First-principles data

| crystal | space group | system | theory | remark | result |
|---|---|---|---|---|---|
| Ga2PdPtTi2 | P-6m2 | - | PBEsol | - | volume 15 Å³ per atom |
| ZnMn2W | P4/mmm | - | PBEsol | - | density of states within about 0.2 eV of the Fermi level 0.910 states/eV per atom; mean Fermi velocity 1.576 10⁵ m/s; spin polarisation near the Fermi level -68.73 %; shear modulus (Hill average) 103.8 GPa; Young's modulus (Hill average) 268.1 GPa; elastic constant C11 333.8 GPa |
| Y4SrSe5 | R-3m | - | PET-OMat-S (machine-learned potential) | - | volume 25 Å³ per atom |
| BiSb2Te3 | P-3m1 | - | r2SCAN+D3(BJ) | - | volume 33 Å³ per atom |
| GaZr5HfSb2 | Amm2 | under biaxial strain of -3% in the (001) plane | PET-OMAD-S (machine-learned potential) | - | energy relative to the unstrained cell 21.00 meV/atom; mean in-plane stress, positive in tension -5.476 GPa |
| AlCo2Mn | P4/mmm | - | r²SCAN | - | volume 11 Å³ per atom |
| Fe6MnGe | P-6m2 | +1.2% uniaxial strain parallel to [11-20] | r²SCAN | - | spin polarisation near the Fermi level -42.26 %; largest spin moment on one atom 3.388 μB; energy relative to the unstrained cell -64.56 meV/atom; uniaxial stress, positive in tension -5.983 GPa |
| WV2O8 | Cmm2 | (001) biaxial strain, ε∥ = +1%, ε⊥ = 0 | PBEsol | - | computed band gap 0.8 eV |
| CoRh7 | I4/mmm | - | MACE-MPA-0 (machine-learned potential) | - | bulk modulus 276 GPa |
| Pb7Se6Te | R3m | - | SCAN+rVV10 | doubtful: it includes the strain energy of another functional's geometry | formation energy -0.3 eV per atom |
| SnZnCu2SeTe3 | Ama2 | - | r²SCAN | - | density of states within about 0.4 eV of the Fermi level 0.128 states/eV per atom |
| ThLi2As2 | P-3m1 | - | r2SCAN-L | - | mean electron effective mass 0.67 electron masses |
| Al4As3Sb | R3m | - | r²SCAN | - | volume 24 Å³ per atom |
| Cd2Hg2ZnSe5 | I-4m2 | - | r²SCAN | - | lattice constant a 4.275 Å; lattice constant c 30.52 Å; density 6.467 g/cm³; mean distance to the nearest neighbour 2.609 Å |
| ZnCoIr2 | C2/m | moments aligned in the same direction | PBEsol | - | lattice constant a 8.555 Å; lattice constant b 2.680 Å; lattice constant c 4.635 Å; density 16.17 g/cm³; mean distance to the nearest neighbour 2.569 Å |
| Mn2Fe4CoNi5 | Pmm2 | - | PBEsol | - | formation energy 0.0 eV per atom |
| EuMnAlIn2 | P4/mmm | - | rMS-RPBEl | - | density of states within about 0.2 eV of the Fermi level 1.323 states/eV per atom; spin polarisation near the Fermi level 75.13 %; largest spin moment on one atom 6.596 μB |
| Ga4Pd2Cu2Y3 | Cm | under biaxial strain of +1.5% in the (001) plane | r²SCAN | - | volume 19 Å³ per atom |
| SnZrPb2O6 | Pmm2 | under biaxial strain of +1% in the (001) plane | evGW@r2SCAN | - | computed smallest direct gap 4.012 eV |
| MoZnO3 | R3c | - | PBEsol | - | volume 11 Å³ per atom |
| CdMg3Te4 | Pmm2 | - | r²SCAN | - | mean electron effective mass 0.18 electron masses |
| AlMnLa3S7 | P63 | ferromagnetic | vdW-DF | - | net magnetic moment 0.4 μB per atom |
| Li2Ge2Te3 | C2/m | - | PET-MAD-S 1.6 (machine-learned potential) | without LO-TO splitting | highest zone-center phonon frequency 344 cm⁻¹ |
| MnAgNaH6 | F-43m | - | PBEsol | doubtful | hole mass (harmonic mean over directions) 0.545 m_e |